DFT results

DFT-r2SCAN gives Hf6CoRu5 (space group Immm) a Hf-5d N(EF) per eV per Hf atom of 0.36, a Co-3d N(EF) per eV per Co atom of 0.31 and a Ru-4d N(EF) per eV per Ru atom of 0.18.

DFT-r2SCAN predicts that monoclinic Cs2Hg5 (space group C2/m) has a Hg-5d N(EF) per eV per Hg atom of 0.003.

DFT-r2SCAN gives orthorhombic TaNb6Mo (space group Cmmm) a Ta-5d N(EF) per eV per Ta atom of 1.15, a Nb-4d N(EF) per eV per Nb atom of 1.03 and a Mo-4d N(EF) per eV per Mo atom of 0.70.

DFT-r2SCAN predicts that Eu2Ni4GeSi3 (space group P4mm) has a Eu-5d N(EF) per eV per Eu atom of 0.59, a Eu-4f N(EF) per eV per Eu atom of 1.33, a Ni-3d N(EF) per eV per Ni atom of 0.74, a Ge-4s N(EF) per eV per Ge atom of 0.034, a Ge-4p N(EF) per eV per Ge atom of 0.42 and a Si-3p N(EF) per eV per Si atom of 0.39.

DFT-r2SCAN gives orthorhombic Ti3PO (space group Cmcm) a Ti-3d N(EF) per eV per Ti atom of 0.79, a P-3p N(EF) per eV per P atom of 0.056 and an O-2p N(EF) per eV per O atom of 0.077.

DFT-r2SCAN gives trigonal Ni2Ga (space group P-3m1) a Ni-3d N(EF) per eV per Ni atom of 0.52, a Ga-4s N(EF) per eV per Ga atom of 0.037 and a Ga-4p N(EF) per eV per Ga atom of 0.22.

DFT-r2SCAN gives La2MgNi2 (space group P4/mbm) a La-5d N(EF) per eV per La atom of 0.93, a La-4f N(EF) per eV per La atom of 0.090 and a Ni-3d N(EF) per eV per Ni atom of 0.34.

DFT-r2SCAN gives Hf6FeP2 (space group P-62m) a Hf-5d N(EF) per eV per Hf atom of 0.68, a Fe-3d N(EF) per eV per Fe atom of 0.91 and a P-3p N(EF) per eV per P atom of 0.064.